According to rev-vdW-DF2, substitutional Ta replacing one N atom at a depth of 2.4 Å beneath the N-terminated ε-TaN(10-11) surface (Ta displaced from the lattice site after relaxation) (remark: this method missed its lab check on pure metals; metastable, as a structure with a displaced host atom lies over 1 eV lower) has an E_f(Ta_N) with μ_Ta from bulk Ta and μ_N = E(NH3, g) − 3/2 E(H2) of 8.06 eV.
According to BEEF-vdW on rescaled rev-vdW-DF2 geometries, one antimony atom incorporated substitutionally on the titanium sublattice 4.2 Å beneath the C49-TiSi2(021) surface terminated by silicon (axes labelled so that a < c < b) (remark: the same calculation in rev-vdW-DF2 missed its lab check on pure metals; the real surface would probably be partly covered by its own adatoms) has an energy change on replacing one titanium atom with antimony drawn from gaseous SbH3 less 3/2 H2, the removed atom going to solid titanium of 4.56 eV.
At the rev-vdW-DF2 level, Ta in place of one Si atom in the top plane of the Si-terminated ZrSi2(021) surface (axes c < a < b) (remark: this method missed its lab check on pure metals) shows a formation energy of substitutional Ta on the Si site (referenced to the elemental solids) of 2.83 eV and a solute segregation energy (zero at the corresponding site 5.6 Å deep, negative where this site is more stable) of 0.88 eV.
At the r²SCAN+rVV10 on rescaled rev-vdW-DF2 geometries level, Rh in place of one Ta atom 3.3 Å below the Si-terminated TaSi2(10-12) surface (remark: the same calculation in rev-vdW-DF2 missed its lab check on pure metals) shows a formation energy of substitutional Rh on the Ta site (referenced to the elemental solids) of 0.61 eV and a solute segregation energy (zero at the corresponding site 4.2 Å deep, negative where this site is more stable) of -0.42 eV.